First-principles data

According to ωB97M-V//r2SCAN+rVV10, the reaction Zn* + Al(C2H5)3(g) → [1 Al in Zn's place, with 1 C2H5 adsorbed]* + Zn(C2H5)2(g) at a top Zn atom (originally bonded to 3 O) on wurtzite-type ZnO(10-10), clean surface (1.34 nm² cell) (remark: not checked against measurements) has a calculated reaction energy of the conversion reaction of -2.93 eV. At the rev-vdW-DF2//r2SCAN+rVV10 level, the reaction La* + B(CH3)3(g) → [1 B in La's place]* + La(CH3)3(g) at a top La atom (originally bonded to 6 O) on pristine hexagonal La2O3(0001) (1.20 nm² cell) (remark: not checked against measurements) shows a calculated reaction energy of the conversion reaction of 5.45 eV. According to ωB97M-V//r2SCAN+rVV10, the reaction Ga* + SiBr4(g) → [1 Si in Ga's place, with 1 Br adsorbed]* + GaBr3(g) at a top Ga atom (originally bonded to 3 O) on bare β-Ga2O3(010) (1.37 nm² cell) (remark: not checked against measurements; the surface is metastable, as it has a lower form) has a calculated reaction energy of the conversion reaction of -4.00 eV. At the rev-vdW-DF2//r2SCAN+rVV10 level, the reaction In* + B(CH3)3(g) → [1 B in In's place]* + In(CH3)3(g) at a top In atom (originally bonded to 5 O) on clean (111) surface of bixbyite In2O3 (1.78 nm² cell) (remark: not checked against measurements) shows a calculated reaction energy of the conversion reaction of 1.56 eV. At the ωB97M-V//r2SCAN+rVV10 level, the reaction Mg* + Al(CH3)3(g) → [1 Al in Mg's place, with 1 CH3 adsorbed]* + Mg(CH3)2(g) at a top Mg atom (originally bonded to 5 O) on unpassivated MgO(100) surface (1.41 nm² cell) (remark: not checked against measurements) shows a calculated reaction energy of the conversion reaction of 1.02 eV. According to RPBE//r2SCAN+rVV10, the reaction Cr* + TiCl4(g) → [1 Ti in Cr's place, with 1 Cl adsorbed]* + CrCl3(g) at a top Cr atom (originally bonded to 5 O) on unpassivated Cr2O3(01-12) surface (1.32 nm² cell) (remark: not checked against measurements) has a calculated reaction energy of the conversion reaction of 0.04 eV. According to RPBE//r2SCAN+rVV10, the reaction Al* + SiCl4(g) → [1 Si in Al's place, with 1 Cl adsorbed]* + AlCl3(g) at a top Al atom (originally bonded to 3 O) on bare a-Al2O3 slab (1.11 nm² cell) (remark: not checked against measurements; one patch of a glass that a learned potential made) has a calculated reaction energy of the conversion reaction of -1.22 eV. At the HSE06-D3(BJ)//r2SCAN+rVV10 level, the reaction Hf* + GeCl4(g) → [1 Ge in Hf's place]* + HfCl4(g) at a top Hf atom (originally bonded to 6 O) on clean m-HfO2(-111) (1.31 nm² cell) (remark: not checked against measurements) shows a calculated reaction energy of the conversion reaction of 2.58 eV. According to ωB97M-V//r2SCAN+rVV10, the reaction Ti* + TaCl5(g) → [1 Ta in Ti's place, with 1 Cl adsorbed]* + TiCl4(g) at a top Ti atom (originally bonded to 5 O) on clean anatase TiO2(101) (1.55 nm² cell) (remark: not checked against measurements) has a calculated reaction energy of the conversion reaction of -1.20 eV. According to r2SCAN+rVV10, the reaction Sn* + 2 Ga(CH3)3(g) → [2 Ga in Sn's place, with 2 CH3 adsorbed]* + Sn(CH3)4(g) at a top Sn atom (originally bonded to 5 O) on adsorbate-free rutile-type SnO2(110) (1.29 nm² cell) (remark: not checked against measurements; a state may be metastable; sensitive to the slab's thickness) has a calculated reaction energy of the conversion reaction of -4.00 eV. According to ωB97M-V//r2SCAN+rVV10, the reaction Y* + WF6(g) → [1 W in Y's place, with 3 F adsorbed]* + YF3(g) at a top Y atom (originally bonded to 5 O) on clean (111) surface of bixbyite Y2O3 (1.94 nm² cell) (remark: not checked against measurements) has a calculated reaction energy of the conversion reaction of -5.17 eV. According to HSE06-D3(BJ)//r2SCAN+rVV10, the reaction Zr* + 2 AlCl3(g) → [2 Al in Zr's place, with 2 Cl adsorbed]* + ZrCl4(g) at a top Zr atom (originally bonded to 6 O) on clean m-ZrO2(-111) (1.33 nm² cell) (remark: not checked against measurements) has a calculated reaction energy of the conversion reaction of -3.40 eV. At the RPBE//r2SCAN+rVV10 level, the reaction Ca* + AlCl3(g) → [1 Al in Ca's place, with 1 Cl adsorbed]* + CaCl2(g) at a top Ca atom (originally bonded to 5 O) on bare CaO(100) (1.37 nm² cell) (remark: not checked against measurements) shows a calculated reaction energy of the conversion reaction of -1.06 eV. At the RPBE//r2SCAN+rVV10 level, the reaction Cu* + TiCl4(g) → [1 Ti in Cu's place, with 2 Cl adsorbed]* + CuCl2(g) at a top Cu atom (originally bonded to 3 O) on unpassivated CuO(111) surface (1.39 nm² cell) (remark: not checked against measurements; another spin state is close in energy; its electronic state is in doubt; r2SCAN+rVV10 distorts this crystal's cell) shows a calculated reaction energy of the conversion reaction of -0.21 eV. According to RPBE//r2SCAN+rVV10, the reaction Co* + NbF5(g) → [1 Nb in Co's place, with 3 F adsorbed]* + CoF2(g) at a top Co atom (originally bonded to 5 O) on unpassivated CoO(100) surface (1.42 nm² cell) (remark: not checked against measurements; its electronic state is in doubt) has a calculated reaction energy of the conversion reaction of 0.74 eV. According to r2SCAN+rVV10, the reaction Si* + 2 BCl3(g) → [2 B in Si's place, with 2 Cl adsorbed]* + SiCl4(g) at a top Si atom (originally bonded to 4 O) on a-SiO2 with free OH at 1.4 per nm² (1.45 nm² cell) (remark: not checked against measurements; a state may be metastable; one patch of a glass that a learned potential made; the site is in a strained three-membered ring; the surface is metastable, as it has a lower form) has a calculated reaction energy of the conversion reaction of -3.16 eV. According to r2SCAN+rVV10, the reaction Ni* + SiF4(g) → [1 Si in Ni's place, with 2 F adsorbed]* + NiF2(g) at a top Ni atom (originally bonded to 5 O) on unpassivated NiO(100) surface (1.38 nm² cell) (remark: not checked against measurements) has a calculated reaction energy of the conversion reaction of 3.23 eV. At the HSE06-D3(BJ)//r2SCAN+rVV10 level, the reaction Cu* + TiCl4(g) → [1 Ti in Cu's place, with 3 Cl adsorbed]* + CuCl(g) at a top Cu atom (originally bonded to 1 O) on unpassivated Cu2O(111) surface (1.24 nm² cell) (remark: not checked against measurements; a state may be metastable) shows a calculated reaction energy of the conversion reaction of -2.12 eV.